First-principles data

bare (101̄0) surface of AlN, etch step CH3F(g) → CH3 (on 1 N) + F (on 1 Al) (CH3F breaking its C-F bond), periodic slab with a lateral area of 0.93 nm²
functional: RPBE//r2SCAN+rVV10
remark: not checked against measurements
barrier height ΔE‡ above the adsorbed pre-reaction complex: 0.79 eV
transition-state energy relative to the separated reactants: 0.45 eV
reverse activation energy: 3.40 eV

otherwise clean Si(001)-2x1 strained in plane by +1.5%, reaction Cl* + H* → HCl(g) (recombinative desorption) at the two atoms of one dimer (Si-Cl and Si-H), 2.44 nm² slab cell
functional: RPBE//r2SCAN+rVV10
remark: r2SCAN+rVV10 missed its lab check on barriers; a lower path may exist; no saddle was found
energy barrier: 2.36 eV
E_a,overall incl. desorption (largest energy increase from any state to a later one): 2.42 eV

fluorinated anatase TiO2(101), with 5.2 terminal F and 5.2 bridging F per nm², etch step *TiF2 + *O + HF(g) + HF(g) → *TiF2-F + *O-H + HF(g) (HF splitting its H-F bond over TiF2 and O, with a second HF as the proton's relay), 1.16 nm² cell
functional: RPBE//r2SCAN+rVV10
remark: not checked against measurements
barrier height ΔE‡ above the adsorbed pre-reaction complex: 1.76 eV
transition-state energy relative to the separated reactants: 1.66 eV
reverse activation barrier with respect to the adsorbed final state: 0.58 eV

W(110)-(2×1)-O (0.5 ML, threefold hollow sites), reaction aniline → C6H6N* + H* (by C-H scission, with the H going to the surface's O), lateral cell area: 1.13 nm²
functional: rev-vdW-DF2//r2SCAN+rVV10
remark: r2SCAN+rVV10 missed its lab check on barriers
barrier height measured from the adsorbed state: 1.20 eV
transition-state energy relative to the separated reactants: 0.02 eV

otherwise H-covered Si(001)-2×1, reaction F* + H* → HF(g) (recombinative desorption) at neighbouring atoms of two dimers in one row (Ge-F and Ge-H), 2.36 nm² cell
functional: HSE06-D3(BJ)//r2SCAN+rVV10 with a ωB97M-V cluster correction
remark: r2SCAN+rVV10 missed its lab check on barriers; a state with two lone dangling bonds may have a lower, spin-polarized form
energy barrier: 2.04 eV
E_b,rev referenced to the adsorbed products: 0.26 eV

amorphous Al₂O₃ with 7.2 OH/nm², reaction W(CO)6 → W(CO)5* + CO, lateral cell area: 1.11 nm²
functional: optB88-vdW//r2SCAN+rVV10
remark: r2SCAN+rVV10 missed its lab check on barriers; includes a surface proton's move; one patch of a glass that a learned potential made; other bonds change too; the slab has a lower form
barrier height measured from the adsorbed state: 1.25 eV

hydroxylated (101) surface of α-cristobalite SiO₂, 4.9 OH nm⁻², all single silanols, reaction O-TaCl4* + H2O → O-TaCl3(OH)* + HCl (co-reactant's ligand exchange; following O-H* + TaCl5 → O-TaCl4* + HCl; the grafted Ta is bonded to one O and one OH of the surface), 1.63 nm² slab cell
functional: RPBE//r2SCAN+rVV10
remark: r2SCAN+rVV10 missed its lab check on barriers; a lower path may exist
ΔE‡ (from the adsorbed state): 0.76 eV
transition-state energy relative to the separated reactants: -0.16 eV
E_b,rev referenced to the adsorbed products: 0.15 eV
E_a,overall incl. desorption (largest energy increase from any state to a later one): 0.76 eV

fluorinated wurtzite ZnO(0001), with 5.6 bridging F per nm², etch step *ZnF2 + *O + HF(g) + H2O(g) → *ZnF2-F + *O-H + H2O(g) (HF splitting its H-F bond over ZnF2 and O, with H2O as the proton's relay), 1.08 nm² cell
functional: HSE06-D3(BJ)//r2SCAN+rVV10
remark: not checked against measurements; a higher saddle may lie on the way; the barrier may be largely the molecule's release from another site; the polar slab has an unscreened field
barrier height measured from the adsorbed state: 1.39 eV
transition-state energy relative to the separated reactants: -0.64 eV

H-terminated Si₀.₇₅Ge₀.₂₅(001)-(2×1) apart from the reaction site, reaction Cl* + H* → HCl(g) (recombinative desorption) at neighbouring atoms of two dimers in one row (Si-Cl and Si-H), 2.41 nm² slab cell
functional: RPBE//r2SCAN+rVV10
remark: r2SCAN+rVV10 missed its lab check on barriers; a lower path may exist; one random arrangement of the alloy; the saddle may be that of another motion
energy barrier: 2.90 eV
E_b,rev referenced to the adsorbed products: 0.02 eV
E_a,overall incl. desorption (largest energy increase from any state to a later one): 2.90 eV

amorphous InGaZnO4 with 6.9 OH per nm², reaction O-H* + AlMe2(OiPr) → O-AlMe(OiPr)* + CH4 (first ligand exchange), 1.16 nm² cell
functional: rev-vdW-DF2//r2SCAN+rVV10
remark: r2SCAN+rVV10 missed its lab check on barriers; one patch of a glass that a learned potential made; the saddle covers only part of the step
intrinsic activation energy (adsorbed state to transition state): 0.74 eV
transition-state energy relative to the separated reactants: -1.92 eV
reverse activation barrier E_a,r with respect to the adsorbed products: 1.73 eV

hydroxylated β-Ga2O3(010), with 5.8 terminal OH and 5.8 bridging OH per nm², reaction O-H* + ZrCl4 → O-ZrCl3* + HCl (first ligand exchange), 1.37 nm² cell
functional: rev-vdW-DF2//r2SCAN+rVV10
remark: r2SCAN+rVV10 missed its lab check on barriers; other bonds change too
ΔE‡ (from the adsorbed state): 0.84 eV
transition-state energy relative to the separated reactants: -1.24 eV
E_b,rev referenced to the adsorbed products: 0.36 eV
E_a,overall incl. desorption (largest energy increase from any state to a later one): 0.88 eV

hydroxylated monoclinic ZrO2(001), with 7.5 bridging OH per nm², reaction O-H* + AlMe2Cl → O-AlMeCl* + CH4 (first ligand exchange), 1.07 nm² cell
functional: HSE06-D3(BJ)//r2SCAN+rVV10
remark: r2SCAN+rVV10 missed its lab check on barriers
ΔE‡ (from the adsorbed state): 0.78 eV
transition-state energy relative to the separated reactants: -1.57 eV
E_b,rev referenced to the adsorbed products: 1.03 eV

fluorinated rutile SnO2(110), with 4.7 terminal F and 4.7 bridging F per nm², etch step *SnF + HF(g) → *SnF-F + H (on 1 O) (HF splitting its H-F bond), periodic slab with a lateral area of 1.29 nm²
functional: RPBE//r2SCAN+rVV10
remark: not checked against measurements; sensitive to the slab's thickness
barrier height ΔE‡ above the adsorbed pre-reaction complex: 1.94 eV
transition-state energy relative to the separated reactants: 1.94 eV
reverse activation energy: 0.02 eV

SrTiO₃(001) (tetragonal phase, SrO termination, no adsorbates), etch step *Sr + *OH + HF(g) → *Sr-F + H2O(g) (HF turning OH into H2O, with its F going to Sr; once the site has reacted with 1 HF), lateral cell area of 1.21 nm²
functional: rev-vdW-DF2//r2SCAN+rVV10
remark: not checked against measurements; a higher saddle may lie on the way; a lower path may exist; the saddle covers only a later part of the step
barrier height measured from the initial state of the reaction path: 0.22 eV
transition-state energy relative to the separated reactants: -1.01 eV
E_a,overall (largest rise from any state to a later one, incl. desorption): 0.94 eV

bare Ru(0001) slab, reaction Ru(C6H6)(chd) → Ru(chd)* + C6H6* (Ru(C6H6)(chd) = (benzene)(1,3-cyclohexadiene)ruthenium), lateral cell area: 1.01 nm²
functional: RPBE//r2SCAN+rVV10
remark: r2SCAN+rVV10 missed its lab check on barriers; a higher saddle may lie on the way; crowded by its periodic images; the adsorbed molecule has a nearly broken bond; the saddle covers only part of the step
barrier height measured from the adsorbed state: 0.92 eV

CaF₂(111) slab, ligand transfer F* + AlCl(CH3)2 → Cl* + AlF(CH3)2, which hands Cl to a top Ca atom (originally bonded to 7 F), lateral cell area of 1.52 nm²
functional: r2SCAN+rVV10
remark: this method missed its lab check on barriers; a higher saddle may lie on the way; a lower path may exist
barrier height measured from the adsorbed state: 0.91 eV
transition-state energy relative to the separated reactants: -0.93 eV
reverse barrier height referenced to the adsorbed products: 1.38 eV
E_a,overall (largest rise from any state to a later one, incl. desorption): 1.90 eV

amorphous Si₂N₂O surface terminated with 1.7 NH₂, 3.4 OH and 3.4 NH groups per nm², reaction O-H* + Si3H8 → O-SiH(SiH3)2* + H2, lateral cell area: 1.18 nm²
functional: r2SCAN+rVV10
remark: this method missed its lab check on barriers; its edge-sharing tetrahedra may be unusually reactive; one patch of a glass that a learned potential made; the slab has a lower form
barrier height measured from the adsorbed state: 1.47 eV
transition-state energy relative to the separated reactants: 0.89 eV

bare Cu(111), reaction Ti(NMe2)4 → Ti(NMe2)3* + NMe2* (Ti(NMe2)4 = tetrakis(dimethylamido)titanium), 0.88 nm² cell
functional: rev-vdW-DF2//r2SCAN+rVV10
remark: r2SCAN+rVV10 missed its lab check on barriers; crowded by its periodic images
barrier height measured from the adsorbed state: 0.70 eV
transition-state energy relative to the separated reactants: -0.28 eV

Ge(100)-(2×1), with one H on each dimer atom, reaction Ge-H* + SiCl4 → Ge-SiCl3* + HCl (ligand exchange on a hydrogen-ended surface), 1.28 nm² cell
functional: r2SCAN+rVV10
remark: not checked against measurements
ΔE‡ (from the adsorbed state): 1.80 eV
transition-state energy relative to the separated reactants: 1.47 eV
E_b,rev referenced to the adsorbed products: 1.36 eV
E_a,overall incl. desorption (largest energy increase from any state to a later one): 1.80 eV

bare Mo(110), reaction Zr(NMe2)4 → C8H23N4Zr* + H* (by C-H scission; Zr(NMe2)4 = tetrakis(dimethylamido)zirconium), 1.12 nm² cell
functional: optB88-vdW//r2SCAN+rVV10
remark: r2SCAN+rVV10 missed its lab check on barriers; crowded by its periodic images
barrier height measured from the adsorbed state: 0.48 eV
transition-state energy relative to the separated reactants: -2.93 eV

clean Si(001)-2×1, reaction GeH4(g) → GeH3* + H* (dissociative adsorption; GeH3 goes to the Si atom and H to the As atom) at the two atoms of one dimer (bare Si and bare As), 2.36 nm² cell
functional: HSE06-D3(BJ)//r2SCAN+rVV10
remark: r2SCAN+rVV10 missed its lab check on barriers; a lower path may exist; its electronic state is in doubt
ΔE‡ (from the adsorbed state): 0.80 eV
transition-state energy relative to the separated reactants: 0.71 eV
ΔE‡_overall, largest rise from any state to a subsequent one: 0.80 eV

silicon-rich hydrogenated amorphous silicon nitride (SiN:H) with 13% H (modelled as Si52N56H16), reaction Si-H + H2O → Si-OH + H2 of one molecule with one Si-H bond, at the bond with the lowest transition state found
functional: r2SCAN+rVV10
remark: barely checked against measurements; the glass is a bond-switching model; probably about 0.2 eV too low, to judge by coupled cluster on molecules
activation energy relative to the molecule's lowest-energy state next to the bond: 0.67 eV

bare TiN(100) surface, reaction Hf(NMe2)4 → Hf(NMe2)3* + NMe2* (dissociative adsorption), 1.16 nm² slab cell
functional: r2SCAN+rVV10
remark: this method missed its lab check on barriers; crowded by its periodic images; its electronic state is in doubt
ΔE‡ (from the adsorbed state): 1.22 eV
transition-state energy relative to the separated reactants: -1.81 eV
reverse activation energy: 0.68 eV
ΔE‡_overall, largest rise from any state to a subsequent one: 1.22 eV

amorphous MgSiO3, reaction Si-O + NH3 → Si-NH2 + H-O of one molecule with one Si-O bond, at the bond with the lowest transition state found
functional: PBE0-D3(BJ) on r2SCAN+rVV10 geometries
remark: barely checked against measurements; a learned potential made the glass; probably about 0.2 eV too low, to judge by coupled cluster on molecules; the search is unsure in glasses with a metal; the attacked bond doesn't fully break; a higher saddle may lie on the way; includes the molecule's move from another atom, where it may react more easily
activation energy relative to the molecule's lowest-energy state next to the bond: 1.43 eV